DFT results

## Cu3LaNi4O12 (Im-3, #204)
r2SCAN meta-GGA results
calculated E_gap: 0.00 eV

## clinopyroxene Ge2NaO6V
r²SCAN+U results
ρ: 4.52 g cm⁻³
ΔE vs. competing phases: -36 meV per atom